Q: What does MACE-MPA-0 (machine-learned potential) give for a Mn-on-Ag substitution (site 1 of 2) in Ag$_2$GaSe$_4$Sn (I$\bar{4}$) (substitution level 1/10)?
A: The ΔE$_{sub}$ is -0.21 eV.

Q: What does r²SCAN+rVV10 give for a C-on-Ge substitution (next to 3 Si and 1 Sn) in ordered Sn$_{0.125}$Ge$_{0.25}$Si$_{0.625}$ (Pm) (substitution level 1/8)?
A: The ΔE$_{sub}$ is 1.46 eV.

Q: What does DFT-HSE06 give for a Ga-on-Hg substitution (site 3 of 4) in CdHg$_2$Te$_3$ (P3m1) (substitution level 1/12) (remark: doubtful)?
A: The ΔE$_{sub}$ is 0.36 eV.

Task: estimate the rev-vdW-DF2 result for a Cu-on-Ga substitution (site 2 of 3) in Ga$_7$Te$_{10}$ (R32) (substitution level 1/14) (remark: doubtful: it includes the strain energy of another functional's geometry).
Answer: ΔE$_{sub}$ 0.86 eV

Task: estimate the SevenNet-l3i5 (machine-learned potential) result for a Se-on-Te substitution in Nb$_5$Te$_4$ (I4/m) (substitution level 1/12).
Answer: ΔE$_{sub}$ -0.65 eV

Q: What does r²SCAN-L give for a Sc-on-Ba substitution (site 2 of 2) in Ba$_2$O$_3$Zn (C2/c) (substitution level 1/8) (remark: doubtful: it includes the strain energy of another functional's geometry)?
A: The ΔE$_{sub}$ is 0.61 eV.

Q: What does vdW-DF give for a Sr-on-Ba substitution (site 2 of 2) in Ba$_2$SiTe$_4$ (P2$_1$/m) (substitution level 1/8) (remark: doubtful: it includes the strain energy of another functional's geometry)?
A: The ΔE$_{sub}$ is 0.51 eV.

Q: What does DFT-HSE06 give for a Sc-on-Y substitution in CuMg$_3$Y$_2$ (R$\bar{3}$m) (substitution level 1/8)?
A: The ΔE$_{sub}$ is 0.29 eV.

Task: estimate the DFT (LDA) result for an Ag-on-Ir substitution in Ir$_2$Mg$_2$Si (C2/m) (substitution level 1/12) (remark: doubtful: it includes the strain energy of another functional's geometry).
Answer: ΔE$_{sub}$ 1.68 eV

Q: What does MS-PBEl give for a Ge-on-In substitution (site 1 of 2) in Al$_2$GaIn$_3$Sb$_6$ (P2) (substitution level 1/6) (remark: doubtful: it includes the strain energy of another functional's geometry)?
A: The ΔE$_{sub}$ is 0.90 eV.

Task: estimate the DFT-r2SCAN result for a Pd-on-Co substitution (site 2 of 2) in Al$_6$Co$_2$Ni$_3$Rh (Amm2) (substitution level 1/4).
Answer: ΔE$_{sub}$ -0.73 eV

Q: What does PET-OMat-S (machine-learned potential) give for a Zn-on-Ge substitution in Fe$_2$Ge$_2$Yb (I4/mmm) (substitution level 1/10)?
A: The ΔE$_{sub}$ is 0.82 eV.